At the r²SCAN level, cubic Tb₃Ga₅O₁₂ (space group Ia3̄d, No. 230) shows a mean Bader basin volume (Tb) of 13.2 Å³, a mean Bader basin volume (Ga) of 8.1 Å³ and a mean Bader basin volume (O) of 12.7 Å³. At the r²SCAN+rVV10 level, monoclinic K₃La₂HoTe₆ (space group C2/m, No. 12) shows a hole mass (along a) of 0.52 m_e, a hole mass (along b) of 0.52 m_e and a hole mass (normal to the ab plane) of 2.4 m_e. At the r²SCAN+rVV10 level, orthorhombic BaAg₂SiTe₄ (space group I222, No. 23) shows a volume of 31.5 Å³ per atom. At the r²SCAN level, cubic Cu₇Ga (space group Fm3̄m, No. 225) shows a reflectance (450 nm) of 50 %, a reflectance (550 nm) of 66 %, a reflectance (633 nm) of 77 % and a reflectance (650 nm) of 80 %. At the r²SCAN level, monoclinic Ta₂Nb₃Ru₂ (space group C2/m, No. 12) shows a reflectance (450 nm) of 60 %, a reflectance (550 nm) of 61 %, a reflectance (633 nm) of 64 % and a reflectance (650 nm) of 64 %. According to r²SCAN + spin-orbit coupling, rhombohedral Cs₄Rb₃KH₈ (space group R3̄m, No. 166) has a valence spin splitting of 0.00 meV, a valence spin splitting coefficient α of 0.00 eV Å, a conduction spin splitting of 0.00 meV and a conduction spin splitting coefficient α of 0.00 eV Å. According to r²SCAN+rVV10, tetragonal Ag₃SnSe₄ (space group I4̄2m, No. 121) has a shear modulus of 9.0 GPa, a Young's modulus of 25.5 GPa, a Poisson ratio of 0.42, a density of 5.89 g/cm³, a hydrostatic bulk modulus of 55.3 GPa and a universal anisotropy index of 1.8. At the r²SCAN level, monoclinic VW₂Mo₂ (space group C2/m, No. 12) shows an electrons per atom (filled shells, V 3d) of 3.8, a band centre from the Fermi level (filled shells, V 3d) of -1.74 eV, an electrons per atom (filled shells, W 5d) of 4.9, a band centre from the Fermi level (filled shells, W 5d) of -2.91 eV, an electrons per atom (filled shells, Mo 4d) of 5.2 and a band centre from the Fermi level (filled shells, Mo 4d) of -2.75 eV. At the r²SCAN+U level, LiMnPaO5 (space group C2/c) shows an electron mass (at 8° from c) of 1.3 m_e and an electron mass (at 8° from the normal to the bc plane) of 3.7 m_e. According to r²SCAN, orthorhombic Sr₂Rh₅Zn₅ (space group Pmmm, No. 47) has a volume of 17.4 Å³ per atom. According to HSE, rhombohedral MnGe₃Br₈ (space group R3̄m, No. 166) has a calculated least direct gap of 3.32 eV. At the r²SCAN level, Ca3CuGa3Sn2 (space group P-62m) shows a quadrupole coupling size (Cu) of 0.316 MHz, a highest NQR line (Cu) of 0.158 MHz, a field gradient Vzz (Ga) of -4.20 ×10²¹ V/m², a field gradient's asymmetry (Ga) of 0.33, a quadrupole coupling size (Ga) of 17.3 MHz and a highest NQR line (Ga) of 8.83 MHz.